Formula, Space group, System, Theory, Remark, Result
tetragonal As₂In₄PSb, "P-4m2, no. 115", -, HSE06 hybrid DFT, -, theoretical energy gap 0.34 eV
Sr2Al3Ga5S14, P1, -, SevenNet-l3i5 (machine-learned potential), -, average volume per atom 25.0 Å^3/atom
rhombohedral ordered Si₀.₂₅Ge₀.₇₅, "R3m, no. 160", "(0001) biaxial strain, ε = -1.5%", GFN1-xTB (tight binding), without LO-TO splitting, highest optical phonon frequency at Γ 339 1/cm
trigonal ordered Sc₀.₅Al₀.₅N, "P3m1, no. 156", -, rSCAN, doubtful, mh* (harmonic average over directions) 4.213 m_0
L10 PtV, -, +1% [001] uniaxial strain, HSE06 hybrid DFT, -, "DOS within ~0.2 eV of EF 0.419 states/eV per atom; average Fermi velocity 7.074 10⁵ m/s; ΔE vs. the undeformed cell 1.404 meV/atom; σ (uniaxial, tension positive) 3.775 GPa"
hexagonal C₂Nb₄SiZn, "P-6m2, no. 187", -, GGA-PBEsol, -, electrical resistivity at 300 K 69.7 micro-ohm cm
tetragonal Ag₂BInSe₄, "I-4, no. 82", -, TASK, -, mh* (harmonic average over directions) 0.728 m_0
cubic AgGaY₂, "Fm-3m, no. 225", -, SCAN, doubtful: it includes the strain energy of another functional's geometry, enthalpy of formation -0.59 eV per atom
rhombohedral HfNa₂O₆W, "R-3, no. 148", -, HISS+SOC, -, bulk modulus 147 GPa
cubic Ba₂CaO₆Se, "Fm-3m, no. 225", -, HSE06 hybrid DFT, -, unit-cell parameter a 8.184 Å; density ρ 5.935 g cm⁻³; mean distance to the closest neighbouring atom 2.071 Å
orthorhombic CrHfPt₄, "Pmmm, no. 47", -, HSE06 hybrid DFT, not the ground state; doubtful; without LO-TO splitting, highest optical phonon frequency at Γ 209 1/cm
cubic In₂PdRh, "Fm-3m, no. 225", -, GGA-PBEsol, -, DOS within ~0.2 eV of EF 0.523 states/eV per atom; average Fermi velocity 6.598 10⁵ m/s; GH 28.06 GPa; E_Hill 79.42 GPa; elastic tensor component C11 162.1 GPa; elastic tensor component C12 153.2 GPa
tetragonal GeMn₂Pd, "P4/mmm, no. 123", -, r2SCAN+rVV10, -, enthalpy of formation -0.32 eV per atom
triclinic Br₃ClI₄Sr₄, "P1, no. 1", -, rVV10, -, bulk modulus 14 GPa
Au3Si, Pmmm, -, r2SCAN meta-GGA, -, enthalpy of formation 0.17 eV per atom
SnGe5Se5Te, P3m1, -, r2SCAN meta-GGA, without LO-TO splitting, highest optical phonon frequency at Γ 207 1/cm
triclinic AsBi₂InO₁₆Ta₄, "P1, no. 1", -, GGA-PBEsol, -, enthalpy of formation -2.28 eV per atom
orthorhombic LaN₂OTa, "Ima2, no. 46", -, GGA-PBEsol, -, average volume per atom 13.0 Å^3/atom
trigonal MgPb₂SSe₂, "P-3m1, no. 164", -, PBE0, -, theoretical smallest valence-to-conduction band gap at the same k-point 1.708 eV
TaW2Ru, F-43m, -, PET-OMAD-S (machine-learned potential), -, enthalpy of formation -0.05 eV per atom
monoclinic CdPbSe₄Sn₂, "P2/m, no. 10", +0.75% [100] uniaxial strain, HSE06 hybrid DFT, -, "ΔE vs. the undeformed cell 0.224 meV/atom; σ (uniaxial, tension positive) 0.393 GPa"
monoclinic AsCa₂Mg₂P₃Sr₂, "Cm, no. 8", -, PET-OMat-S+D3(BJ) (machine-learned potential), -, average volume per atom 24.2 Å^3/atom
tetragonal LiGaS₂ (lithium gallium disulfide), "I-42d, no. 122", -, optB88-vdW, -, mh* (harmonic average over directions) 0.599 m_0
cubic AlAu₂Mg, "Fm-3m, no. 225", -, r2SCAN meta-GGA, -, DOS within ~0.2 eV of EF 0.252 states/eV per atom; average Fermi velocity 13.62 10⁵ m/s; isotropically averaged Drude plasma energy 8.600 eV; ρ0λ averaged over transport directions 9.216 10⁻¹⁶ Ω m²